DFT (r2SCAN) run on NaCaVO4 [Cmcm] finished: highest lattice vibrational frequency = 960 cm-1, maximum longitudinal phonon frequency at the Gamma point = 960 cm-1, arithmetic mean of the phonon frequencies = 355 cm-1, Debye characteristic temperature from the first moment of the phonon spectrum = 682 K, largest phonon band gap = 296 cm-1, vibrational zero-point energy = 66.1 meV atom⁻¹
DFT (r2SCAN) run on InN4PZn2 [Pmn21] finished: Zn RMS displacement per axis at 298 K = 0.071 Å, In RMS displacement per axis at 298 K = 0.066 Å, P RMS displacement per axis at 298 K = 0.054 Å, N RMS displacement per axis at 298 K = 0.066 Å
HSE06 with spin–orbit coupling run on SrS2O7 [P-1], electrons finished: maximum PF/τ at 300 K = 3.2 ×10¹⁰ W/(m K² s), maximum PF/τ at 600 K = 9.2 ×10¹⁰ W/(m K² s), maximum PF/τ at 900 K = 16 ×10¹⁰ W/(m K² s)
r2SCAN+rVV10 run on GeInS3 [P-31m], at 300 K finished: a-axis lattice thermal conductivity = 7.1 W/(m K), lattice contribution to the b-axis thermal conductivity = 7.1 W/(m K), κL,c = 1.9 W/(m K)